Simulation summary

Within r2SCAN+rVV10 shifted to the HSE06 gap, Na3PrI6 (C2, no. 5) is found to have a long-wavelength refractive index of 1.93, an ε<sub>inf</sub> of 3.74, a n(589 nm) of 2.00, a birefringence in the long-wavelength limit of 0.008, a 589 nm birefringence of 0.010 and an Abbe coefficient of 19.
K<sub>2</sub>ZrH<sub>6</sub> (Ama2, No. 40) was studied in r2SCAN, where its modulus of the zirconium nuclear quadrupole coupling e²Qq/h equals 24.2 MHz and its frequency of the uppermost Zr NQR line equals 6.83 MHz.
Within r2SCAN, MnFe<sub>2</sub>Ge<sub>2</sub> (Pmma, No. 51) is found to have a modulus of elasticity in shear of 70.5 GPa, a Young's modulus of 175 GPa, a lateral contraction ratio ν of 0.24, a ρ<sub>calc</sub> of 7.36 g/cm³, a bulk modulus −V(∂P/∂V) of 111 GPa and an elastic anisotropy (universal index) of 0.11.
Within r2SCAN+rVV10 shifted to the HSE06 gap, CsRb2Np3S8 (R3m) is found to have a theoretical absorption onset relative to the band gap of 0.12 eV, an E<sub>onset</sub> (direct absorption, α = 10/μm) of 2.71 eV, an absorption coefficient at 589 nm from direct transitions of 6.0 per μm and an ideal solar cell efficiency for a 0.5 μm thick absorber with direct absorption only of 29.5 %.
Sr<sub>3</sub>Ce<sub>2</sub>ZrAs<sub>6</sub> (C2/m, No. 12) was studied in r2SCAN+rVV10, where its Zr–As nearest-neighbor distance equals 2.80 angstrom, its Ce–As nearest-neighbor distance equals 2.91 angstrom and its Sr–As nearest-neighbor distance equals 3.11 angstrom.
Within r2SCAN, Pb<sub>4</sub>GaSb<sub>3</sub>O<sub>13</sub> (R3m, No. 160) is found to have a VB1–VB2 splitting of 0.00 eV.
Rb<sub>7</sub>Au<sub>4</sub>H (C2/m, No. 12) was studied in r2SCAN, where its ρ × λ (worst axis) equals 64.8 ×10⁻¹⁶ Ω m².
Within r2SCAN, Hf<sub>4</sub>Ir<sub>3</sub>Zn (I4/mmm, No. 139) is found to have a ρ × λ (worst axis) of 20.0 ×10⁻¹⁶ Ω m².